Relaxed structures from a DFT study of these cases:
- dimethylbis(methylcyclopentadienyl)hafnium adsorbed on bare Cu(111)
- the reaction Hf(MeCp)2Me2 → Hf(MeCp)2Me* + Me* (Hf(MeCp)2Me2 = dimethylbis(methylcyclopentadienyl)hafnium) on bare Cu(111)
- the reaction Hf(MeCp)2Me2 → C14H19Hf* + H* (by C-H scission; Hf(MeCp)2Me2 = dimethylbis(methylcyclopentadienyl)hafnium) on bare Cu(111)
- the reaction Hf(MeCp)2Me2 → Hf(MeCp)Me2* + MeCp* (Hf(MeCp)2Me2 = dimethylbis(methylcyclopentadienyl)hafnium) on bare Cu(111)

They can include metastable forms and reference structures, such as a clean host or a free molecule. Learned potentials proposed many of the starting structures, and made any amorphous part.

A slab (C14Cu108H20Hf), relaxed in r2SCAN+rVV10 with the first 54 atoms held:
143
Lattice="13.0813 0 0 -6.5407 11.3288 0 0 0 30" pbc="T T F"
Cu 2.907 0 6
Cu 7.267 0 6
Cu 11.628 0 6
Cu 0.727 1.259 6
Cu 5.087 1.259 6
Cu 9.448 1.259 6
Cu -1.454 2.518 6
Cu 2.907 2.518 6
Cu 7.267 2.518 6
Cu 0.727 3.776 6
Cu 5.087 3.776 6
Cu 9.448 3.776 6
Cu -1.454 5.035 6
Cu 2.907 5.035 6
Cu 7.267 5.035 6
Cu -3.634 6.294 6
Cu 0.727 6.294 6
Cu 5.087 6.294 6
Cu -1.454 7.552 6
Cu 2.907 7.552 6
Cu 7.267 7.552 6
Cu -3.634 8.811 6
Cu 0.727 8.811 6
Cu 5.087 8.811 6
Cu -5.814 10.07 6
Cu -1.454 10.07 6
Cu 2.907 10.07 6
Cu 1.454 0 8.056
Cu 5.814 0 8.056
Cu 10.174 0 8.056
Cu -0.727 1.259 8.056
Cu 3.634 1.259 8.056
Cu 7.994 1.259 8.056
Cu 1.454 2.518 8.056
Cu 5.814 2.518 8.056
Cu 10.174 2.518 8.056
Cu -0.727 3.776 8.056
Cu 3.634 3.776 8.056
Cu 7.994 3.776 8.056
Cu -2.907 5.035 8.056
Cu 1.454 5.035 8.056
Cu 5.814 5.035 8.056
Cu -0.727 6.294 8.056
Cu 3.634 6.294 8.056
Cu 7.994 6.294 8.056
Cu -2.907 7.552 8.056
Cu 1.454 7.552 8.056
Cu 5.814 7.552 8.056
Cu -5.087 8.811 8.056
Cu -0.727 8.811 8.056
Cu 3.634 8.811 8.056
Cu -2.907 10.07 8.056
Cu 1.454 10.07 8.056
Cu 5.814 10.07 8.056
Cu 4.365 0.013 10.112
Cu 2.189 1.27 10.115
Cu 6.527 1.26 10.111
Cu 10.901 1.259 10.091
Cu -0.003 2.513 10.087
Cu 4.361 2.518 10.097
Cu 8.722 2.517 10.088
Cu -2.18 3.773 10.093
Cu 2.193 3.771 10.115
Cu 6.527 3.774 10.117
Cu 0.008 5.048 10.1
Cu 4.368 5.022 10.112
Cu 8.719 5.032 10.095
Cu -2.184 6.293 10.09
Cu 2.18 6.299 10.095
Cu 6.534 6.292 10.1
Cu 4.343 7.544 10.101
Cu 8.72 7.548 10.096
Cu 0.002 7.557 10.111
Cu -2.185 8.813 10.089
Cu 2.182 8.803 10.112
Cu 6.534 8.804 10.097
Cu -4.362 10.065 10.087
Cu 0.006 10.061 10.109
Cu 4.355 10.065 10.095
Cu -6.538 11.325 10.088
Cu 2.182 11.323 10.096
Cu 7.27 0.009 12.121
Cu 11.631 0.008 12.111
Cu 0.722 1.254 12.129
Cu 9.456 1.255 12.129
Cu -1.454 2.517 12.133
Cu 7.311 2.52 12.117
Cu 0.726 3.76 12.097
Cu 9.453 3.778 12.137
Cu -1.463 5.032 12.106
Cu 7.266 5.037 12.134
Cu 2.903 5.077 12.115
Cu 5.081 6.29 12.144
Cu 9.443 6.289 12.138
Cu 7.269 7.545 12.129
Cu -1.468 7.555 12.117
Cu -3.64 8.801 12.137
Cu 5.076 8.798 12.104
Cu -1.459 10.064 12.118
Cu 2.901 10.067 12.14
Cu 7.26 10.064 12.122
Cu -3.657 11.289 12.115
Cu 5.079 1.266 12.19
Cu 2.921 2.516 12.196
Cu 5.082 3.759 12.203
Cu 0.734 6.317 12.158
Cu 2.898 7.564 12.249
Cu 0.742 8.807 12.183
C 4.368 2.493 13.874
H 0.249 5.503 14.054
H 5.394 8.885 14.157
H 4.891 1.615 14.286
H 3.354 2.462 14.302
H 4.868 3.371 14.313
H -0.11 9.217 14.516
H 1.158 10.435 14.723
H 2.709 4.737 14.833
H 3.638 10.832 14.762
C 0.783 5.866 14.928
H -1.521 7.437 14.9
C 4.719 8.904 15.007
H 5.644 6.234 15.078
Hf 2.37 7.893 15.065
C 0.778 9.481 15.106
C 2.052 5.407 15.371
C 3.844 9.952 15.356
C 0.219 6.699 15.917
C -1.173 7.224 15.916
C 4.708 7.921 16.026
C 5.59 6.715 16.06
H 0.419 9.67 16.127
H -1.846 6.471 16.335
H 6.61 7 16.33
H -1.271 8.133 16.51
C 2.278 5.96 16.639
C 3.289 9.639 16.615
H 5.253 5.976 16.788
C 1.174 6.795 16.96
C 3.832 8.404 17.035
H 2.573 10.236 17.159
H 3.143 5.785 17.256
H 1.049 7.364 17.87
H 3.624 7.916 17.974

A slab (C14Cu108H20Hf), relaxed in r2SCAN+rVV10 with the first 54 atoms held:
143
Lattice="13.0813 0 0 -6.5407 11.3288 0 0 0 30" pbc="T T F"
Cu 2.907 0 6
Cu 7.267 0 6
Cu 11.628 0 6
Cu 0.727 1.259 6
Cu 5.087 1.259 6
Cu 9.448 1.259 6
Cu -1.454 2.518 6
Cu 2.907 2.518 6
Cu 7.267 2.518 6
Cu 0.727 3.776 6
Cu 5.087 3.776 6
Cu 9.448 3.776 6
Cu -1.454 5.035 6
Cu 2.907 5.035 6
Cu 7.267 5.035 6
Cu -3.634 6.294 6
Cu 0.727 6.294 6
Cu 5.087 6.294 6
Cu -1.454 7.552 6
Cu 2.907 7.552 6
Cu 7.267 7.552 6
Cu -3.634 8.811 6
Cu 0.727 8.811 6
Cu 5.087 8.811 6
Cu -5.814 10.07 6
Cu -1.454 10.07 6
Cu 2.907 10.07 6
Cu 1.454 0 8.056
Cu 5.814 0 8.056
Cu 10.174 0 8.056
Cu -0.727 1.259 8.056
Cu 3.634 1.259 8.056
Cu 7.994 1.259 8.056
Cu 1.454 2.518 8.056
Cu 5.814 2.518 8.056
Cu 10.174 2.518 8.056
Cu -0.727 3.776 8.056
Cu 3.634 3.776 8.056
Cu 7.994 3.776 8.056
Cu -2.907 5.035 8.056
Cu 1.454 5.035 8.056
Cu 5.814 5.035 8.056
Cu -0.727 6.294 8.056
Cu 3.634 6.294 8.056
Cu 7.994 6.294 8.056
Cu -2.907 7.552 8.056
Cu 1.454 7.552 8.056
Cu 5.814 7.552 8.056
Cu -5.087 8.811 8.056
Cu -0.727 8.811 8.056
Cu 3.634 8.811 8.056
Cu -2.907 10.07 8.056
Cu 1.454 10.07 8.056
Cu 5.814 10.07 8.056
Cu 4.353 0.004 10.079
Cu 8.712 0.003 10.098
Cu 13.077 0 10.09
Cu 6.529 1.25 10.093
Cu 2.176 1.255 10.099
Cu 10.9 1.259 10.096
Cu 0 2.516 10.1
Cu 4.364 2.511 10.103
Cu 8.722 2.513 10.086
Cu -2.176 3.776 10.088
Cu 2.181 3.772 10.089
Cu 6.547 3.787 10.105
Cu 0 5.032 10.095
Cu 8.707 5.032 10.111
Cu 4.368 5.052 10.117
Cu -2.189 6.292 10.103
Cu 2.175 6.291 10.089
Cu 4.372 7.533 10.126
Cu 0.002 7.557 10.104
Cu 8.705 7.551 10.125
Cu -2.181 8.805 10.075
Cu 2.177 8.814 10.096
Cu 6.552 8.797 10.115
Cu -4.359 10.07 10.095
Cu 0.008 10.066 10.071
Cu 4.361 10.066 10.09
Cu 6.54 6.294 10.187
Cu 2.919 0.009 12.149
Cu 11.628 0.007 12.133
Cu 9.449 1.242 12.136
Cu 0.73 1.265 12.14
Cu -1.446 2.507 12.138
Cu 2.896 2.515 12.129
Cu 7.282 2.47 12.093
Cu 5.07 3.749 12.1
Cu 9.482 3.735 12.109
Cu 0.718 3.771 12.138
Cu -1.451 5.031 12.132
Cu 2.868 5.024 12.119
Cu -3.616 6.29 12.13
Cu 0.713 6.289 12.132
Cu -1.454 7.561 12.134
Cu 2.863 7.554 12.102
Cu 5.073 8.838 12.106
Cu -3.597 8.851 12.119
Cu -5.805 10.114 12.12
Cu -1.442 10.081 12.082
Cu 2.899 10.075 12.126
Cu 5.089 1.228 12.176
Cu 7.293 4.967 12.203
Cu 7.292 7.621 12.237
Cu 0.704 8.825 12.17
Cu 0.718 11.307 12.165
Cu 5.037 6.283 12.27
C 6.963 5.133 14.309
C 7.805 6.285 14.301
H 4.993 2.14 14.421
C 5.604 5.601 14.42
H 8.881 6.276 14.448
C 6.979 7.445 14.382
C 5.612 7.014 14.5
H 7.288 4.133 14.567
H 4.52 8.878 14.619
H 4.755 4.976 14.669
H 0.891 8.134 14.667
H 7.33 8.431 14.663
Hf -0.773 10.365 14.664
H 3.517 7.435 14.802
H -2.16 8.018 14.805
H -3.353 9.316 14.924
H 7.569 1.574 14.983
C 4.497 7.861 15.024
H 2.603 0.802 15.097
C 5.346 1.46 15.188
H 1.884 9.499 15.2
C -2.38 8.975 15.303
C 0.892 9.045 15.286
C 6.703 1.186 15.503
C 4.516 0.73 16.074
C 3.024 0.759 16.106
H 4.586 7.944 16.114
H 0.757 8.725 16.328
H -2.482 8.784 16.375
C 6.718 0.293 16.595
H 2.67 1.644 16.642
H -3.919 11.208 16.609
C 5.374 0.008 16.939
H 1.056 11.212 17.067
H -1.493 10.665 17.718

A slab (C14Cu108H20Hf), relaxed in r2SCAN+rVV10 with the first 54 atoms held:
143
Lattice="13.0813 0 0 -6.5407 11.3288 0 0 0 30" pbc="T T F"
Cu 2.907 0 6
Cu 7.267 0 6
Cu 11.628 0 6
Cu 0.727 1.259 6
Cu 5.087 1.259 6
Cu 9.448 1.259 6
Cu -1.454 2.518 6
Cu 2.907 2.518 6
Cu 7.267 2.518 6
Cu 0.727 3.776 6
Cu 5.087 3.776 6
Cu 9.448 3.776 6
Cu -1.454 5.035 6
Cu 2.907 5.035 6
Cu 7.267 5.035 6
Cu -3.634 6.294 6
Cu 0.727 6.294 6
Cu 5.087 6.294 6
Cu -1.454 7.552 6
Cu 2.907 7.552 6
Cu 7.267 7.552 6
Cu -3.634 8.811 6
Cu 0.727 8.811 6
Cu 5.087 8.811 6
Cu -5.814 10.07 6
Cu -1.454 10.07 6
Cu 2.907 10.07 6
Cu 1.454 0 8.056
Cu 5.814 0 8.056
Cu 10.174 0 8.056
Cu -0.727 1.259 8.056
Cu 3.634 1.259 8.056
Cu 7.994 1.259 8.056
Cu 1.454 2.518 8.056
Cu 5.814 2.518 8.056
Cu 10.174 2.518 8.056
Cu -0.727 3.776 8.056
Cu 3.634 3.776 8.056
Cu 7.994 3.776 8.056
Cu -2.907 5.035 8.056
Cu 1.454 5.035 8.056
Cu 5.814 5.035 8.056
Cu -0.727 6.294 8.056
Cu 3.634 6.294 8.056
Cu 7.994 6.294 8.056
Cu -2.907 7.552 8.056
Cu 1.454 7.552 8.056
Cu 5.814 7.552 8.056
Cu -5.087 8.811 8.056
Cu -0.727 8.811 8.056
Cu 3.634 8.811 8.056
Cu -2.907 10.07 8.056
Cu 1.454 10.07 8.056
Cu 5.814 10.07 8.056
Cu -0.003 0.004 10.095
Cu 4.355 0.001 10.093
Cu 8.725 0.008 10.117
Cu 2.179 1.263 10.095
Cu 6.537 1.253 10.097
Cu 10.897 1.253 10.082
Cu -0.015 2.521 10.124
Cu 4.36 2.517 10.098
Cu 8.715 2.51 10.075
Cu -2.17 3.791 10.108
Cu 2.178 3.778 10.101
Cu 6.543 3.773 10.089
Cu -0.017 5.026 10.124
Cu 4.368 5.033 10.097
Cu 8.738 5.03 10.129
Cu -2.181 6.292 10.121
Cu 2.187 6.289 10.085
Cu 6.542 6.297 10.091
Cu -4.352 7.542 10.118
Cu -0.016 7.548 10.106
Cu 4.366 7.553 10.097
Cu -2.18 8.799 10.117
Cu 2.181 8.806 10.086
Cu 6.542 8.815 10.094
Cu -4.366 10.076 10.089
Cu -0.005 10.068 10.09
Cu 4.357 10.067 10.096
Cu 2.902 0.009 12.136
Cu 7.263 -0.001 12.136
Cu 0.729 1.247 12.133
Cu 5.079 1.256 12.14
Cu 2.913 2.511 12.135
Cu 7.233 2.508 12.121
Cu 9.418 3.724 12.13
Cu 5.082 3.774 12.137
Cu 2.924 5.032 12.131
Cu 7.244 5.026 12.113
Cu 0.786 6.299 12.083
Cu 5.088 6.292 12.136
Cu 2.921 7.559 12.129
Cu 7.25 7.558 12.13
Cu 0.745 8.831 12.106
Cu 5.088 8.805 12.138
Cu -3.663 8.854 12.12
Cu -1.455 10.095 12.127
Cu 2.91 10.065 12.136
Cu 7.261 10.071 12.138
Cu 5.094 11.301 12.12
Cu 9.437 1.235 12.178
Cu 11.626 2.492 12.158
Cu 0.745 3.76 12.153
Cu -1.445 5.038 12.226
Cu 9.418 6.309 12.194
Cu -1.461 7.6 12.183
H 10.158 2.501 13.08
C -2.015 6.08 13.805
H -0.294 7.479 14.294
H 0.256 3.786 14.35
H 9.077 5.207 14.412
C -1.332 7.197 14.448
C -3.264 5.989 14.533
H 0.98 5.396 14.585
H 12.074 1.728 14.735
C 0.483 4.562 15.103
H 9.653 2.945 15.358
C -3.306 6.977 15.549
C -2.134 7.752 15.478
H -2.202 9.855 15.677
C -0.795 1.711 15.808
H 1.206 4.123 15.8
H 0.282 1.817 15.94
Hf -1.421 5.276 16.065
H 11.998 0.721 16.173
C 10.234 3.248 16.218
H -4.118 7.131 16.247
C -1.834 8.992 16.243
H -0.762 9.129 16.387
C -1.552 2.766 16.539
H 0.325 7.209 17.059
C 9.817 4.136 17.245
H -2.319 8.997 17.218
H 8.866 4.645 17.293
C -0.345 6.515 17.579
C -1.163 3.398 17.743
H -0.207 3.275 18.23
C -2.219 4.228 18.187
H 0.275 5.874 18.214
H -0.97 7.116 18.247
H -2.21 4.844 19.073

A slab (C14Cu108H20Hf), relaxed in r2SCAN+rVV10 with the first 54 atoms held:
143
Lattice="13.0813 0 0 -6.5407 11.3288 0 0 0 30" pbc="T T F"
Cu 2.907 0 6
Cu 7.267 0 6
Cu 11.628 0 6
Cu 0.727 1.259 6
Cu 5.087 1.259 6
Cu 9.448 1.259 6
Cu -1.454 2.518 6
Cu 2.907 2.518 6
Cu 7.267 2.518 6
Cu 0.727 3.776 6
Cu 5.087 3.776 6
Cu 9.448 3.776 6
Cu -1.454 5.035 6
Cu 2.907 5.035 6
Cu 7.267 5.035 6
Cu -3.634 6.294 6
Cu 0.727 6.294 6
Cu 5.087 6.294 6
Cu -1.454 7.552 6
Cu 2.907 7.552 6
Cu 7.267 7.552 6
Cu -3.634 8.811 6
Cu 0.727 8.811 6
Cu 5.087 8.811 6
Cu -5.814 10.07 6
Cu -1.454 10.07 6
Cu 2.907 10.07 6
Cu 1.454 0 8.056
Cu 5.814 0 8.056
Cu 10.174 0 8.056
Cu -0.727 1.259 8.056
Cu 3.634 1.259 8.056
Cu 7.994 1.259 8.056
Cu 1.454 2.518 8.056
Cu 5.814 2.518 8.056
Cu 10.174 2.518 8.056
Cu -0.727 3.776 8.056
Cu 3.634 3.776 8.056
Cu 7.994 3.776 8.056
Cu -2.907 5.035 8.056
Cu 1.454 5.035 8.056
Cu 5.814 5.035 8.056
Cu -0.727 6.294 8.056
Cu 3.634 6.294 8.056
Cu 7.994 6.294 8.056
Cu -2.907 7.552 8.056
Cu 1.454 7.552 8.056
Cu 5.814 7.552 8.056
Cu -5.087 8.811 8.056
Cu -0.727 8.811 8.056
Cu 3.634 8.811 8.056
Cu -2.907 10.07 8.056
Cu 1.454 10.07 8.056
Cu 5.814 10.07 8.056
Cu 8.727 0.011 10.096
Cu 2.179 1.253 10.095
Cu 6.548 1.269 10.106
Cu 10.893 1.256 10.1
Cu -0.016 2.511 10.106
Cu 4.356 2.518 10.083
Cu 8.722 2.521 10.1
Cu 2.181 3.771 10.082
Cu 6.55 3.769 10.108
Cu 10.893 3.77 10.11
Cu 0.002 5.034 10.083
Cu 8.729 5.025 10.108
Cu 4.364 5.051 10.107
Cu -2.183 6.298 10.09
Cu 2.187 6.304 10.115
Cu 6.531 6.292 10.115
Cu -4.36 7.55 10.09
Cu -0.002 7.552 10.095
Cu 4.359 7.55 10.096
Cu -2.18 8.809 10.099
Cu 2.186 8.803 10.117
Cu 6.527 8.806 10.115
Cu -4.361 10.065 10.095
Cu 0.001 10.072 10.09
Cu 4.362 10.055 10.116
Cu -2.184 11.322 10.088
Cu 6.538 11.324 10.094
Cu 0.732 1.249 12.124
Cu 5.068 1.253 12.095
Cu 2.902 2.508 12.132
Cu 0.727 3.777 12.103
Cu 5.082 3.775 12.102
Cu 2.887 4.998 12.115
Cu 7.273 5.037 12.137
Cu -1.45 5.053 12.096
Cu -3.626 6.285 12.134
Cu 0.723 6.294 12.128
Cu -1.455 7.554 12.14
Cu 7.312 7.55 12.12
Cu -3.627 8.811 12.139
Cu 0.719 8.809 12.129
Cu -5.813 10.069 12.13
Cu -1.454 10.069 12.13
Cu 2.884 10.11 12.119
Cu -3.637 11.321 12.137
Cu 0.721 11.32 12.117
Cu 5.088 11.326 12.124
Cu 9.439 1.29 12.197
Cu 7.295 2.517 12.18
Cu 11.606 2.502 12.155
Cu 9.438 3.762 12.21
Cu 5.08 6.299 12.193
Cu 2.92 7.553 12.195
Cu 5.085 8.79 12.192
C 4.362 7.559 13.864
H 6.249 2.414 14.076
H -0.713 2.984 14.079
H 4.87 6.679 14.287
H 3.345 7.556 14.289
H 4.862 8.439 14.296
H 4.429 10.919 14.623
H 2.736 10.414 14.74
H 0.322 11.212 14.735
H -2.547 4.837 14.761
C 6.821 2.099 14.944
C -1.376 2.941 14.94
H -0.042 0.501 15.021
Hf 9.358 1.883 15.056
H 7.452 4.929 15.075
C 3.497 11.072 15.18
C 7.086 0.765 15.321
C 10.785 3.951 15.33
C -0.294 0.866 16.02
C 11.795 1.973 15.962
C 7.267 2.973 15.967
C 7.063 4.454 15.982
H 5.995 4.684 16.029
H 3.674 10.716 16.203
H 0.631 1.231 16.474
H 12.43 0.025 16.615
C 7.695 0.796 16.592
C 10.298 3.605 16.599
H 7.537 4.921 16.846
C 7.791 2.148 16.995
C 10.88 2.364 16.972
H 9.598 4.181 17.179
H 1.488 11.269 17.156
H 10.706 1.83 17.895
H 8.185 2.495 17.937
